DFT results

[r2SCAN+rVV10 and r2SCAN] PO2F [No. 19]: frequency of the most intense Raman mode = 604 cm⁻¹, area percentage of the strongest Raman peak = 33, scattering efficiency of the most intense Raman band = 58 ×10⁻⁹ per cm per sr, total Raman scattering efficiency S = 180 ×10⁻⁹ per cm per sr, average electronic dielectric constant = 2.32
[r²SCAN] strontium silver tin sulfide SrAg2SnS4 [No. 23]: frequency of the most intense Raman mode = 330 cm⁻¹, area percentage of the strongest Raman peak = 53, scattering efficiency of the most intense Raman band = 5600 ×10⁻⁹ per cm per sr, total Raman scattering efficiency S = 11000 ×10⁻⁹ per cm per sr, average electronic dielectric constant = 6.24
[r²SCAN] chalcopyrite NaPN2: frequency of the most intense Raman mode = 496 cm⁻¹, area percentage of the strongest Raman peak = 86, scattering efficiency of the most intense Raman band = 140 ×10⁻⁹ per cm per sr, total Raman scattering efficiency S = 170 ×10⁻⁹ per cm per sr, average electronic dielectric constant = 3.78
[r²SCAN] intermetallic Ca2Rh [No. 225]: frequency of the most intense Raman mode = 199 cm⁻¹
[r²SCAN] barium lanthanum iridium oxide Ba3LaIrO6 [No. 167]: frequency of the most intense Raman mode = 443 cm⁻¹, area percentage of the strongest Raman peak = 36, scattering efficiency of the most intense Raman band = 320 ×10⁻⁹ per cm per sr, total Raman scattering efficiency S = 910 ×10⁻⁹ per cm per sr, average electronic dielectric constant = 4.84
[r²SCAN] strontium aluminum fluoride Sr5Al2F16 [No. 68]: frequency of the most intense Raman mode = 573 cm⁻¹, area percentage of the strongest Raman peak = 16, scattering efficiency of the most intense Raman band = 3.6 ×10⁻⁹ per cm per sr, total Raman scattering efficiency S = 23 ×10⁻⁹ per cm per sr, average electronic dielectric constant = 2.09
[r2SCAN+rVV10 and r2SCAN] MoW3Se4S4 [No. 187]: frequency of the most intense Raman mode = 346 cm⁻¹, area percentage of the strongest Raman peak = 32, scattering efficiency of the most intense Raman band = 1600 ×10⁻⁹ per cm per sr, total Raman scattering efficiency S = 5000 ×10⁻⁹ per cm per sr, average electronic dielectric constant = 11.57
[r2SCAN+rVV10 and r2SCAN] CaSb2F12 [No. 5]: frequency of the most intense Raman mode = 620 cm⁻¹, area percentage of the strongest Raman peak = 38, scattering efficiency of the most intense Raman band = 51 ×10⁻⁹ per cm per sr, total Raman scattering efficiency S = 130 ×10⁻⁹ per cm per sr, average electronic dielectric constant = 2.08
[r²SCAN] rhombohedral KNbO3 [R3m]: frequency of the most intense Raman mode = 230 cm⁻¹, area percentage of the strongest Raman peak = 38, scattering efficiency of the most intense Raman band = 3400 ×10⁻⁹ per cm per sr, total Raman scattering efficiency S = 9000 ×10⁻⁹ per cm per sr, average electronic dielectric constant = 4.87; vs experimental value: KNbO3 (Amm2): electronic permittivity 4.69
[r²SCAN] calcium phosphide CaP [No. 189]: frequency of the most intense Raman mode = 385 cm⁻¹, area percentage of the strongest Raman peak = 67, scattering efficiency of the most intense Raman band = 3800 ×10⁻⁹ per cm per sr, total Raman scattering efficiency S = 5700 ×10⁻⁹ per cm per sr, average electronic dielectric constant = 7.27
[r2SCAN+rVV10 and r2SCAN] ZnIn2Te4 [P-42m]: frequency of the most intense Raman mode = 109 cm⁻¹, area percentage of the strongest Raman peak = 35, scattering efficiency of the most intense Raman band = 9400 ×10⁻⁹ per cm per sr, total Raman scattering efficiency S = 27000 ×10⁻⁹ per cm per sr, average electronic dielectric constant = 8.79
[r²SCAN] Zn2LaPN4 [No. 121]: frequency of the most intense Raman mode = 445 cm⁻¹, area percentage of the strongest Raman peak = 27, scattering efficiency of the most intense Raman band = 72 ×10⁻⁹ per cm per sr, total Raman scattering efficiency S = 270 ×10⁻⁹ per cm per sr, average electronic dielectric constant = 6.28